DFT results

At the r2SCAN+rVV10 level, Na3BaSr2Sb2As (space group Amm2, No. 38) shows an average Bader charge of Na of 0.77 e, an average Bader charge of Ba of 1.23 e, an average Bader charge of Sr of 1.38 e, an average Bader charge of Sb of -2.08 e and an average Bader charge of As of -2.15 e. At the r2SCAN level, Cu2NiGaS4 (space group I-42m) shows an average Bader charge of Cu of 0.61 e, an average Bader charge of Ni of 0.76 e, an average Bader charge of Ga of 1.28 e and an average Bader charge of S of -0.81 e. At the r2SCAN level, Ca2NiAl4Sn2 (space group I4/mmm) shows an average Bader charge of Ca of 1.31 e, an average Bader charge of Ni of -3.19 e, an average Bader charge of Al of 1.15 e and an average Bader charge of Sn of -2.01 e. According to r2SCAN+rVV10, Rb3InBr6 (space group P2_1/c, No. 14) has an average Bader charge of Rb of 0.85 e, an average Bader charge of In of 1.56 e and an average Bader charge of Br of -0.68 e. At the r2SCAN level, V2Pd8Pt (space group C2/m, No. 12) shows an average Bader charge of V of 1.23 e, an average Bader charge of Pd of -0.27 e and an average Bader charge of Pt of -0.29 e. At the r2SCAN+rVV10 level, K5NaP2 (space group P6_3/mmc, No. 194) shows an average Bader charge of K of 0.70 e, an average Bader charge of Na of 0.69 e and an average Bader charge of P of -2.11 e. According to r2SCAN, FePd2Pt (space group P4/mmm, No. 123) has an average Bader charge of Fe of 0.68 e, an average Bader charge of Pd of -0.23 e and an average Bader charge of Pt of -0.21 e. At the r2SCAN+rVV10 level, SnTeSe3 (space group P63mc) shows an average Bader charge of Sn of 0.89 e, an average Bader charge of Te of 0.80 e and an average Bader charge of Se of -0.56 e.